With r2SCAN, we obtain for CaMg₅Ag₆ (No. 71) an Ag 4d orbital occupancy per atom of 9.9 and an EF-referenced center of mass of the occupied Ag 4d partial DOS of -5.30 eV.